First-principles data

Task: estimate the transition-state theory on rev-vdW-DF2//r2SCAN+rVV10 result for the reaction Zr(NMe2)4 → C8H23N4Zr* + H* (by C-H scission; Zr(NMe2)4 = tetrakis(dimethylamido)zirconium) at a full inhibitor layer of (dimethylamino)trimethylsilane (bound by SiMe3(NMe2) → SiC5H14N* + ½ H2; 2.0 per nm²) on bare W(110) surface (1.48 nm² cell, gas at 10 Pa) (remark: not checked against measurements; an unconfirmed saddle; the inhibitors move aside, over an unknown barrier; with estimated vibrations).
Answer: Arrhenius activation energy of the reaction from the adsorbed state (250 °C) 0.75 eV, log10 of the rate constant of the reaction from the adsorbed state in s⁻¹ (250 °C) 0.7 and log10 of the reaction probability per collision (250 °C) -14.0

Task: estimate the ωB97M-V/SMD//B3LYP-D4 result for the aqueous cleavage of the Si-N bond of Si(NH2)F2-NH2 (a cluster model of silicon nitride) by OH⁻ (3 further explicit waters, etchant at 1 mol/L, associative path) (remark: this method missed its lab check; the change with temperature is unreliable; ωB97M-V's Si-N barriers are far below those from measured etch rates).
Answer: Gibbs energy barrier at 80 °C (largest rise from the reactants or any minimum reached first) 52.1 kJ/mol and log10 of the Eyring rate per bond in s⁻¹ (80 °C, 1 mol/L of etchant) 5.2

Q: What does HSE06 on r2SCAN geometries give for an In atom (bonded to 6 O; 3.94 Å from the defect) at interstitial H (charge +1; as a hydroxyl; nearest metals Ga at 2.4 Å, Ga at 2.5 Å, Ga at 2.6 Å, Ga at 2.6 Å and In at 2.7 Å) in amorphous mixed oxide of indium, gallium and zinc in the atomic proportions 1:4:1 (remark: such values missed their lab check, which had only other elements; a learned potential made the glass; the sign means little, as η is near 1)?
A: The quadrupole coupling C_Q of ¹¹⁵In is 187 MHz.

Q: What does a collision-limit estimate on CCSD(T)//PBE0-D3(BJ) give for the gas-phase reaction MoF6 → MoF5 + F (remark: not checked against measurements)?
A: The log10 of an upper bound on the high-pressure rate constant in s⁻¹ (200 °C) is -19.9, the log10 of an upper bound on the high-pressure rate constant in s⁻¹ (300 °C) is -13.2 and the log10 of an upper bound on the high-pressure rate constant in s⁻¹ (400 °C) is -8.5.

Q: What does r²SCAN give for a Si dangling bond (backed by three O) near the interface of nitrided SiO2 on Si0.75Ge0.25(110) strained to Si (6.1 Å into the amorphous SiO2 from interface 1, total charge 0, reaction: Si• + H2 → Si-H + H) (remark: one path at one site in one model; the same calculation in HSE06 missed its lab check)?
A: The energy of the initial state relative to the neutral dangling bond alone and H2 in the gas is -0.02 eV, the energy of the transition state relative to the neutral dangling bond alone and H2 in the gas is 0.44 eV, the energy of the final state relative to the neutral dangling bond alone and H2 in the gas is 0.38 eV and the reaction energy from separated reactants to separated products is 0.45 eV.

Task: estimate the ωB97X-D3(BJ) result for the SiH2Cl2 + CH3OH → SiH2ClOCH3 + HCl protolysis transition state in the gas phase (singlet path).
Answer: magnitude of the imaginary frequency 189 cm-1 and total Hirshfeld charge on the first reactant's atoms -0.24 e

Task: estimate the B3LYP-D4/C-PCM with no outer waters result for [NbOF3(OH)2]²⁻ dissolved in water (octahedral, singlet).
Answer: O-H bond length of the most positive H 0.969 Å, zero-point energy 87.6 kJ/mol and coordination number of Nb 6

Q: What does r²SCAN give for the molecular O2 interstitial defect in a-In2O3 (at a site beside a void where it rests at charge 0 as a triplet O2 molecule, with O bonded to no metal, and O bonded to no metal, Fermi level at the conduction band minimum, against O2 gas) (remark: a learned potential made the glass; not checked against measurements, and a related check on crystals missed; without dispersion; one site in one model)?
A: The formation energy (charge 0) is 0.42 eV.

Task: estimate the PBEsol on HSE06 geometries result for interstitial Ga in zinc-blende GaP (space group F-43m) (charge +2, spin 1/2, about Td symmetry, nucleus: P with 5 Ga at 2.41 to 2.46 Å, 2.41 Å from the atom with the most spin, mean of 4 alike) (remark: the isotropic part lacks core polarization; in a test radical the isotropic part was over 25% off the all-electron value).
Answer: isotropic ³¹P hyperfine coupling a 81.3 MHz and axial ³¹P hyperfine coupling b (A∥ = a + 2b) 7.29 MHz

Task: estimate the rev-vdW-DF2 result for the reaction between adsorbed NH2 and adsorbed O giving adsorbed NH and adsorbed OH on Si-terminated C49-TiSi2(021) (indexed with a < c < b) (remark: this method missed its lab check).
Answer: activation barrier from the separately adsorbed reactants 0.82 eV

Task: estimate the rev-vdW-DF2 result for IrF6* on F-precovered Ir(111), 9.7 F nm⁻² (1.03 nm² cell).
Answer: net Bader charge on the adsorbate -0.68 e, work function change on adsorption 0.29 eV and highest harmonic wavenumber of the adsorbate 669 cm-1

Q: What does LAK with a full core hole on r2SCAN geometries give for an O atom (neighbours Ga at 1.82 Å (which has 4 O), Ga at 1.87 Å (5 O), In at 2.17 Å (6 O)) in melt-quenched amorphous InGaZnO4 (quench rate 270 K/ps) (defect-free, quenched sample 2, rearranged to a lower form, 1 eV broadening, energy scale calibrated to ZnO's measured peak) (remark: such values missed their lab check; a learned potential made the glass)?
A: The onset of the O K-edge absorption (where the cross-section reaches 0.25 Mb) is 532.36 eV, the centroid of the O K-edge absorption (over 528 to 548 eV) is 538.38 eV and the peak energy of the O K-edge absorption (the only peak) is 535.2 eV.

Q: What does rev-vdW-DF2 give for Ni(111) with adsorbed CH2C(O)CHC(CH2)O (remark: this method missed its lab check)?
A: The formation energy (against CH4(g), H2O(g) and H2(g)) is 5.24 eV.

Task: estimate the PBE0-D3(BJ) on r2SCAN+rVV10 geometries result for one Ar atom in B- and P-doped silica glass with B:P:Si = 3:2:14 (simulated as Si28B6P4O75) (at one cell's bottleneck, in a ring of 5 Si, 3 B, 2 P and 10 O atoms, centred 1.95 Å from the nearest atom of the undisturbed glass, closest contact Ar to B 2.56 Å) (remark: not checked against measurements; the glass is a bond-switching model).
Answer: barrier to permeation (highest point of the easiest path through the glass, relative to the free gas) 1.21 eV and barrier to diffusion (highest point of the easiest path through the glass, relative to the lowest site) 1.38 eV

Q: What does PBE0-D3(BJ) give for the gas-phase reaction Co(MeCp)(C4H6) → Co(C4H6) + MeCp (C4H6: butadiene)?
A: The shortest Co-C distance to the leaving ligand in the reactant is 2.030 Å, the longest Co-C distance to the leaving ligand in the reactant is 2.085 Å, the total Wiberg-Mayer bond order to the leaving ligand is 1.22, the Bader charge on the leaving ligand in the reactant is -0.29 e and the electronic dissociation energy to unrelaxed fragments is 444 kJ/mol.

Q: What does PBE0-D3(BJ)//ωB97X-D3(BJ) give for the gas-phase ion-pair formation e⁻ + SbH2(NEtMe) → SbH(NEtMe)⁺ + H⁻ + e⁻ (remark: not checked against measurements)?
A: The thermochemical threshold energy at 0 K is 8.60 eV.